DFT results

Formula, Functional, Remark, 0 K bond dissociation energy [eV]
gas-phase dissociation Y(NMe2)3 → Y(NMe2)2 + NMe2, ωB97M-V//ωB97X-D3(BJ), not checked against measurements, 3.57